## a single Co adatom on one layer of pseudomorphic Au on Ru(0001)
transition-state theory on PBEsol with r2SCAN+rVV10's prefactor results
remark: not checked against measurements; the added element's arrangement is assumed; only a scale, as the barrier is under 3 kT
surface-diffusion hop rate per path, lowest-barrier direction, 250 °C: 2.5e+11 s⁻¹
surface-diffusion hop rate per path, lowest-barrier direction, 400 °C: 4.2e+11 s⁻¹

## isolated Ru adatom on Cu(111) with 25% Ag in the top layer
transition-state theory on RPBE with r2SCAN+rVV10's prefactor results
remark: not checked against measurements; the added element's arrangement is assumed
surface-diffusion hop rate per path, lowest-barrier direction, 25 °C: 2700 s⁻¹
surface-diffusion hop rate per path, lowest-barrier direction, 100 °C: 170000 s⁻¹
surface-diffusion hop rate per path, lowest-barrier direction, 250 °C: 2e+07 s⁻¹
surface-diffusion hop rate per path, lowest-barrier direction, 400 °C: 2.8e+08 s⁻¹

## single Nb atom adsorbed on Mo(110)
transition-state theory on RPBE with r2SCAN+rVV10's prefactor results
remark: the same calculation in r2SCAN+rVV10 missed its lab check on barriers
surface-diffusion hop rate per path, lowest-barrier direction, 25 °C: 80000 s⁻¹
surface-diffusion hop rate per path, lowest-barrier direction, 100 °C: 2.4e+06 s⁻¹
surface-diffusion hop rate per path, lowest-barrier direction, 250 °C: 1.1e+08 s⁻¹
surface-diffusion hop rate per path, lowest-barrier direction, 400 °C: 9.6e+08 s⁻¹

## single Ag atom adsorbed on W(110)
transition-state theory on PBEsol with r2SCAN+rVV10's prefactor results
remark: the same calculation in r2SCAN+rVV10 missed its lab check on barriers
surface-diffusion hop rate per path, lowest-barrier direction, 25 °C: 9.4e+07 s⁻¹
surface-diffusion hop rate per path, lowest-barrier direction, 100 °C: 5.2e+08 s⁻¹
surface-diffusion hop rate per path, lowest-barrier direction, 250 °C: 3.7e+09 s⁻¹
surface-diffusion hop rate per path, lowest-barrier direction, 400 °C: 1.1e+10 s⁻¹

## single Pt atom adsorbed on Ta(110)
transition-state theory on RPBE with r2SCAN+rVV10's prefactor results
remark: the same calculation in r2SCAN+rVV10 missed its lab check on barriers
surface-diffusion hop rate per path, lowest-barrier direction, 25 °C: 52 s⁻¹
surface-diffusion hop rate per path, lowest-barrier direction, 100 °C: 6200 s⁻¹
surface-diffusion hop rate per path, lowest-barrier direction, 250 °C: 1.4e+06 s⁻¹
surface-diffusion hop rate per path, lowest-barrier direction, 400 °C: 2.9e+07 s⁻¹

## a single Ru adatom on Co(0001) with Pb in a quarter of its top layer
transition-state theory on r2SCAN+rVV10 with RPBE's prefactor results
remark: not checked against measurements; the adatom is metastable, as it's lower once it enters or rearranges the surface; the added element's arrangement is assumed
surface-diffusion hop rate per path, lowest-barrier direction, 25 °C: 0.00031 s⁻¹
surface-diffusion hop rate per path, lowest-barrier direction, 100 °C: 0.48 s⁻¹
surface-diffusion hop rate per path, lowest-barrier direction, 250 °C: 2100 s⁻¹
surface-diffusion hop rate per path, lowest-barrier direction, 400 °C: 220000 s⁻¹